crystal; system; functional; remark; energy barrier to polarisation reversal, ΔEb [meV per formula unit]
gadolinium- and scandium-doped Pca2_1 ZrO2 with the two dopants on 3.12% and 3.12% of the cation sites respectively and 1.56% of the O sites vacant for charge compensation; zero stress, single Zr30GdScO63 SQS, homogeneous polarization switching via Pbcm, O ions crossing the cation planes; HSE06 on r2SCAN+rVV10 geometries; not checked against measurements; 162.2